First-principles data

| formula | symmetry | case | method | result |
|---|---|---|---|---|
| B2Cl3I3 | P-6, hexagonal | - | PET-OMAD-S+D3(BJ) (machine-learned potential) | lowest optical-branch frequency at the BZ center (negative for an imaginary mode) 31.34 cm⁻¹ |
| V6CoPd | Pm-3 | - | r2SCAN | E_form -0.14 eV atom⁻¹ |
| La5Y3Sb8 | R-3m, rhombohedral | - | r2SCAN | cell volume per atom 33.3 Å³/atom |
| Pb3Be3S2Se4 | Cm, monoclinic | -1.5% uniaxial strain along [010] | PBEsol+D3(BJ) | strain energy 1.160 meV per atom; uniaxial stress σ (positive in tension) -1.067 GPa |
| Ti4Si3Ge | P2/m, monoclinic | +1.5% uniaxial strain along [100] | WC | D(E) averaged from about 0.2 eV below to about 0.2 eV above EF 0.548 states/eV per atom; strain energy 1.159 meV per atom; uniaxial stress σ (positive in tension) 1.573 GPa |
| Rh2CuNiAl2 | Fmm2, orthorhombic | - | HSE06 | theoretical energy band gap 0.00 eV |
| TiWIr6 | P-6m2, hexagonal | - | HSE06 | stiffness matrix element C33 753.4 GPa; stiffness matrix element C44 189.3 GPa; ν (Hill average) 0.248; polycrystalline P-wave velocity 5.738 km s⁻¹; transverse sound velocity vt of the polycrystalline aggregate 3.323 km s⁻¹; Debye temperature derived from elastic moduli 453.9 K |
| molybdenum digermanide | P6222, hexagonal | - | PBEsol+DMFT | largest local d moment surviving at long times in the paramagnet 0.066 Bohr magnetons; highest instantaneous on-site magnetic moment of the d electrons 1.726 Bohr magnetons; mass enhancement m*/m 1.074 |
| ScInTe3 | Cmc21 | -4.5% uniaxial strain along [100] | r2SCAN+D3(BJ) | cell volume per atom 32.3 Å³/atom |
| TiNiSi-type MnCoSi | - | +1% uniaxial strain along [010] | r2SCAN | distance from silicon to the furthest atom in its first coordination sphere 2.569 Å; mean transverse normal strain -0.290 % |
| K2AuCuSe2 | C2/m | on the lattice of Rb2AuCuSe2 | PBEsol | Debye temperature derived from elastic moduli 124.6 K |
| Ba2Ca4TiO8 | I4/mmm, tetragonal | - | LDA+U | cell volume per atom 15.8 Å³/atom |